Computed values

1. MgHg2ZnTe4 (space group P3m1), +3.38% shear, axes [11-20] and [0001]: optB88-vdW elastic strain energy 1.161 meV atom⁻¹, shear stress 0.324 GPa
2. Ag3Sb (space group Pmmn): hybrid DFT (HSE06) DOS within ~0.2 eV of EF 0.139 states/eV per atom